Crystal	System	Method	Remark	Result
non-crystalline HfO<sub>2</sub> with an areal fluorine density of 6.7 atoms nm⁻²	reaction [C2H6N]* + MoCl5 → Cl* + [C2H6N]MoCl4 at a full inhibitor layer of (dimethylamino)trimethylsilane (bound by SiMe3(NMe2) + F* → C2H6N* + SiC3H9F; 2.5 per nm²), 1.19 nm² cell	optB88-vdW//r²SCAN+rVV10	not checked against measurements; one patch of a glass that a learned potential made; other bonds change too; the slab has a lower form	E(separated products) − E(separated reactants) -0.89 eV
bare Cu(111)	reaction [C2H3O2]* + HfCp2Me2 → Me* + [C2H3O2]Hf(C5H5)2Me* (HfCp2Me2 = bis(cyclopentadienyl)dimethylhafnium) at a full inhibitor layer of acetic acid (bound by AcOH → C2H3O2* + ½ H2; 6.7 per nm²), less one molecule per cell,, 1.48 nm² cell, gas at 10 Pa	transition-state theory on optB88-vdW//r²SCAN+rVV10	not checked against measurements; from a constrained structure, not a true saddle; with estimated vibrations	Arrhenius activation energy of the reaction from the adsorbed state at 250 °C 0.67 eV; log10 of the forward rate constant from the adsorbed state (s⁻¹) at 250 °C 5.6; log10(k_−1/s⁻¹) for the reverse step at 250 °C -1.3; log10 of the forward rate per site in s⁻¹ at 250 °C, ignoring the reverse reaction -2.1
a-SiO<sub>2</sub> slab with 4.1 surface OH per nm²	reaction O-H* + Cu(hfac)2 → O-Cu(hfac)* + Hhfac (Cu(hfac)2 = bis(hexafluoroacetylacetonato)copper) at a full inhibitor layer of (dimethylamino)trimethylsilane (bound by SiMe3(NMe2) + H* → SiC3H9* + C2H7N; 2.8 per nm²), 1.45 nm² cell	optB88-vdW//r²SCAN+rVV10	not checked against measurements; crowded by its periodic images; one patch of a glass that a learned potential made; the slab has a lower form	barrier height measured from the adsorbed state 2.19 eV
a-Al<sub>2</sub>O<sub>3</sub> slab with 7.2 surface OH per nm²	H2 adsorbed on a full inhibitor layer of butanoic acid (bound by nPrCOOH + OH* → C4H7O2* + H2O; 4.5 per nm²), 1.11 nm² cell, gas at 10 Pa	transition-state theory on HSE06-D3(BJ)//r²SCAN+rVV10	r2SCAN+rVV10 missed its lab check on layers' densities and losses; one patch of a glass that a learned potential made; the reference surface relaxed to a lower form; the slab has a lower form	lg θ<sub>eq</sub> for molecular adsorption at 250 °C, with no reactions considered -8.5
clean (110) facet of W	tetrakis(dimethylamido)hafnium adsorbed on a full inhibitor layer of phenylphosphonic acid (bound by PhPO3H2 → PC6H6O3* + ½ H2; 2.0 per nm²), less one molecule per cell,, 1.48 nm² cell, gas at 10 Pa	transition-state theory on optB88-vdW//r²SCAN+rVV10	not checked against measurements; with estimated vibrations	lg θ<sub>eq</sub> for molecular adsorption at 250 °C, with no reactions considered 0.0
Mo(110), with half a layer of O in threefold hollows (2×1)	reaction [C4H9S]* + Hf(NMe2)4 → NMe2* + [C4H9S]Hf(NMe2)3 (Hf(NMe2)4 = tetrakis(dimethylamido)hafnium) at a full inhibitor layer of butanethiol (bound by BuSH → C4H9S* + ½ H2; 5.0 per nm²), less one molecule per cell,, 1.82 nm² cell, gas at 10 Pa	transition-state theory on optB88-vdW//r²SCAN+rVV10	not checked against measurements; a higher saddle may lie on the way; an inhibitor lifts off the surface, over an unknown barrier; from a constrained structure, not a true saddle; the reference layer relaxed to a lower form; with estimated vibrations	log10 of the forward rate constant from the adsorbed state (s⁻¹) at 250 °C -23.4
clean (0001) facet of Co	reaction Hf(NEtMe)4 → C12H31HfN4* + H* (by C-H scission; Hf(NEtMe)4 = tetrakis(ethylmethylamido)hafnium), 1.47 nm² cell	optB88-vdW//r²SCAN+rVV10	not checked against measurements	reaction energy to the adsorbed products relative to the separated reactants (annealed surface) -2.33 eV
clean TiC(100)	bis(ethylcyclopentadienyl)ruthenium adsorbed, 1.21 nm² cell, gas at 10 Pa	transition-state theory on r²SCAN+rVV10	not checked against measurements	lg θ<sub>eq</sub> for molecular adsorption at 250 °C, with no reactions considered -5.0
clean (0001) facet of Ru	reaction Ru(EtCp)2 → C14H17Ru* + H* (by C-H scission; Ru(EtCp)2 = bis(ethylcyclopentadienyl)ruthenium) at a full inhibitor layer of (dimethylamino)dimethyl(3,3,3-trifluoropropyl)silane (bound by SiMe2(C2H4CF3)(NMe2) → SiC7H15NF3* + ½ H2; 1.9 per nm²), less one molecule per cell,, 1.57 nm² cell	r²SCAN+rVV10	an unconfirmed saddle	reacting C-H distance at the transition state 1.53 Å; reacting H-Ru distance at the transition state 1.74 Å; reacting C-Ru distance at the transition state 2.11 Å
clean TiN(100)	reaction CH3O3S* + H2 → MeSO3H + H* at a full inhibitor layer of methanesulfonic acid (bound by MeSO3H → CH3SO3* + ½ H2; 5.6 per nm²), 1.78 nm² cell	rev-vdW-DF2//r²SCAN+rVV10	r2SCAN+rVV10 missed its lab check on layers' densities and losses	barrier height measured from the adsorbed state 2.62 eV; ΔE‡ relative to the separated reactants 2.56 eV; reaction energy from the separated reactants to the adsorbed products 2.04 eV; E(separated products) − E(separated reactants) 3.03 eV; ΔE<sub>des</sub> (gaseous product) 1.00 eV
hydroxyl-covered wurtzite ZnO(0001) (bridging OH coverage 5.6 nm⁻²)	reaction O-H* + RuCp2 → O-Ru(C5H5)* + CpH (RuCp2 = bis(cyclopentadienyl)ruthenium), 1.08 nm² cell, gas at 10 Pa	transition-state theory on rev-vdW-DF2//r²SCAN+rVV10	not checked against measurements; the polar slab has an unscreened field	k<sub>B</sub> T² d ln k<sub>des</sub>/dT for the gaseous product at 250 °C 0.65 eV; lg(k<sub>des</sub>/s⁻¹) for gaseous product desorption, T = 250 °C 12.0
wurtzite CoO(0001) with 5.7 bridging OH per nm² (a model of cobalt's native oxide)	reaction O-H* + SiMe2(NMe2)2 → O-SiMe2(NMe2)* + HNMe2 (SiMe2(NMe2)2 = bis(dimethylamino)dimethylsilane), 1.40 nm² cell	HSE06-D3(BJ)//r²SCAN+rVV10	r2SCAN+rVV10 missed its lab check on barriers; a lower path may exist	ΔE‡ relative to the separated reactants 0.29 eV
clean C54-TiSi<sub>2</sub>(001)	reaction C2H3O2* + H2O → AcOH + OH* at a full inhibitor layer of acetic acid (bound by AcOH → C2H3O2* + H*; 3.2 per nm²), 1.57 nm² cell	optB88-vdW//r²SCAN+rVV10	r2SCAN+rVV10 missed its lab check on layers' densities and losses; the slab has a lower form	ΔE‡ relative to the separated reactants -0.15 eV; reaction energy from the separated reactants to the adsorbed products -0.34 eV; E(separated products) − E(separated reactants) 1.08 eV; ΔE<sub>des</sub> (gaseous product) 1.42 eV
β-Si<sub>3</sub>N<sub>4</sub>(0001) with 6.0 × 10¹⁴ cm⁻² OH and 6.0 × 10¹⁴ cm⁻² NH	reaction O-H* + Ru(C6H6)(chd) → O-Ru(C6H6)(chd·H)* (Ru(C6H6)(chd) = (benzene)(1,3-cyclohexadiene)ruthenium), 1.50 nm² cell, gas at 10 Pa	transition-state theory on rev-vdW-DF2//r²SCAN+rVV10	this method missed its lab check on sticking probabilities; a lower path may exist; the saddle may be that of another motion; the slab has a lower form	Arrhenius activation energy of the reaction from the adsorbed state at 250 °C 0.78 eV; log10 of the forward rate constant from the adsorbed state (s⁻¹) at 250 °C 5.0; log10(k_−1/s⁻¹) for the reverse step at 250 °C 12.1; log10 of the forward rate per site in s⁻¹ at 250 °C, ignoring the reverse reaction -4.1
amorphous MoO<sub>3</sub> with an OH density of 4.1 nm⁻², as a model of native Mo oxide	reaction BuPO3H2* → BuPO3H2 at a full inhibitor layer of butylphosphonic acid (bound by BuPO3H2 + OH* → PC4H10O3* + H2O; 3.4 per nm²), 1.46 nm² cell	HSE06-D3(BJ)//r²SCAN+rVV10	r2SCAN+rVV10 missed its lab check on layers' densities and losses; one patch of a glass that a learned potential made	E<sub>rxn</sub>, separated final state 2.10 eV
disordered RuO<sub>2</sub> layer on Ru(0001), with 3.8 OH per nm² (a model of ruthenium's native oxide)	reaction [C2H3O2]* + Ru(EtCp)2 → EtCp* + [C2H3O2]Ru(EtCp)* (Ru(EtCp)2 = bis(ethylcyclopentadienyl)ruthenium) at a full inhibitor layer of acetic acid (bound by AcOH + OH* → C2H3O2* + H2O; 3.8 per nm²), less one molecule per cell,, 1.57 nm² cell, gas at 10 Pa	transition-state theory on r²SCAN+rVV10	not checked against measurements; a product has no bond to the surface, and might desorb; from a constrained structure, not a true saddle; one patch of a glass that a learned potential made; the product can fall back, so it assumes a further step that takes 1 s; the reference layer relaxed to a lower form; with estimated vibrations	log10 of the net turnover frequency in s⁻¹ at 150 °C, neglecting competing reactions -30.6; log10 of the net turnover frequency in s⁻¹ at 250 °C, neglecting competing reactions -27.6; log10 of the net turnover frequency in s⁻¹ at 350 °C, neglecting competing reactions -25.5